Calculated properties

Formula, Case, Functional, Remark, Gibbs energy barrier at 25 °C (largest rise from the reactants or any minimum reached first) [kJ/mol], "Log10 of the Eyring rate per bond in s⁻¹ (25 °C, 1 mol/L of etchant)"
oxidation of the germanium model compound Ge(GeH3)2F–GeH3 at its Ge–Ge bond with AcOOH in water, "3 further explicit waters, etchant at 1 mol/L, one-step oxidation", ωB97M-V/C-PCM//B3LYP-D4, "this method missed its lab check; probably too high, as this functional overestimates saddles with a long O-O bond; ωB97M-V's barriers for Ge and SiGe are far above those from measured etch rates", 143.7, -12.4